Calculated properties

- Sr₄Zn (Pm3̄m, No. 221), substitutional aluminum on the zinc site, 1 in 8: HSE06 substitution energy 0.26 eV
- stannite Cu₂CdSiTe₄ (I4̄2m, No. 121), substitutional vanadium on the cadmium site, 1 in 4: PET-OMat-S (machine-learned potential) substitution energy 1.33 eV
- Sc₄Ge₂Sb (I4̄2d, No. 122), substitutional arsenic on the antimony site, 1 in 4: HSE06 substitution energy -0.78 eV
- wurtz-kesterite Li₂ZnSnSe₄, substitutional sulfur on the selenium site (site 2 of 4), 1 in 16: PBEsol substitution energy -0.25 eV
- Ba₂MnO₃ (C2/c, No. 15), substitutional lanthanum on the barium site (site 2 of 2), 1 in 8: HSE06 (remark: not the ground state) substitution energy -0.17 eV
- ordered Zr₀.₂₅Ti₀.₇₅V₂ (P3m1, No. 156), substitutional tantalum on the titanium site (next to 1 Ti, 12 V and 3 Zr), 1 in 9: optPBE-vdW (remark: doubtful: it includes the strain energy of another functional's geometry) substitution energy -0.39 eV
- K7NbAs4 (Pmn21), Rb substituting for K (3-fold site), 1 in 14: PET-OMat-S (machine-learned potential) substitution energy 0.10 eV
- La₂Ru₂CGe₂ (C2/m, No. 12), substitutional phosphorus on the carbon site, 1 in 4: r2SCAN substitution energy -1.24 eV
- ZrNbB₂ (C2, No. 5), substitutional gallium on the boron site (9-fold site), 1 in 14: HSE06 substitution energy 1.97 eV
- MgPt₇Ge₂Bi₂ (Fmmm, No. 69), substitutional gallium on the germanium site, 1 in 4: HSE06 substitution energy 0.25 eV
- Sr2MgIn3Al4 (P-4m2), Sn substituting for Al (site 1 of 3), 1 in 16: HSE06 substitution energy 0.15 eV
- YMnGe (Pnma, No. 62), substitutional molybdenum on the manganese site, 1 in 8: MACE-MPA-0 (machine-learned potential) substitution energy 0.29 eV
- Ca₂AlGeAs (P1̄, No. 2), substitutional lead on the arsenic site, 1 in 6: HSE06 substitution energy 2.59 eV
- InGaSe2 (P-6m2), Cl substituting for Se (site 2 of 4), 1 in 24: LDA (remark: doubtful: it includes the strain energy of another functional's geometry) substitution energy 0.43 eV
- Ir₃Si (I4/mcm, No. 140), substitutional tantalum on the iridium site (13-fold site), 1 in 24: PBEsol substitution energy -0.98 eV
- Ti₅Sn₃ (P6₃/mcm, No. 193), substitutional manganese on the titanium site (15-fold site), 1 in 20: mBEEF (remark: doubtful: it includes the strain energy of another functional's geometry) substitution energy 0.81 eV